{"compound": "trigonal HfV2SiC4", "space_group": "P3m1", "system": "at 8 GPa", "method": "r2SCAN meta-GGA", "change in volume [%]": -4.031}
{"compound": "trigonal MoRuIrO6", "space_group": "P-3m1", "system": "at 4 GPa", "method": "r2SCAN meta-GGA", "change in volume [%]": -1.272}
{"compound": "trigonal InGa3Al4N8", "space_group": "P3m1", "system": "at 3 GPa", "method": "HSE06 hybrid DFT", "change in volume [%]": -1.359}
{"compound": "urea (CH4N2O)", "space_group": "P-421m", "system": "at 1 GPa", "method": "HSE06+D3", "change in volume [%]": -4.816}